First-principles data

[HSEsol] I5In4Rb, (100)-oriented slab, thickness ≈ 11 Å, indexed as {310} in the underlying cubic cell, Au substituted for the outermost In: electron affinity χ = 3.12 eV
[vdW-DF3-opt1] AgAlHg2S4(100) (I-42m), 14.4-Å-thick slab: electron affinity χ = 5.47 eV
[DFT (r2SCAN)] CaO6SnTe(11-20) (P312), 5.3-Å-thick slab: electron affinity χ = 5.21 eV
[r²SCAN+D4] InSb5Te9 (Cm), isolated sheet, 2-layer-thick film (remark: doubtful): electron affinity χ = 4.64 eV
[DFT (r2SCAN)] Fe2PVO7, (010) film, about 8 Å thick ({11-20} on the underlying hexagonal axes), with S for the outermost O: electron affinity χ = 5.43 eV
[SCAN+rVV10] Ca2O4Zr(010) (Pbam), 4.9-Å-thick slab: electron affinity χ = 1.38 eV
[r²SCAN+rVV10] CaN2Ti(100) (Pmmn), 7.2-Å-thick slab: electron affinity χ = 1.96 eV
[hybrid DFT (HSE06)] suredaite (PbS3Sn), (010) facet, 7.8-Å-thick slab: electron affinity χ = 3.55 eV
[N12] Hf2La2O5Se2(101) (I4/mmm), 4.0-Å-thick slab: electron affinity χ = 2.48 eV
[DFT (LDA)] NaAuC2 (P4/mmm), (110) surface, 7.9 Å film: electron affinity χ = 4.41 eV
[rev-vdW-DF2] hexagonal BN, isolated sheet, 2-layer-thick film: electron affinity χ = 1.60 eV; vs experimental value: BN (cubic, F-43m): electron affinity -0.3 eV
[DFT (PBEsol)] PtSSi(100) (Pca2_1), 11.5-Å-thick slab (remark: doubtful: the k-points may have missed a band edge, or a crossing of bands): electron affinity χ = 4.83 eV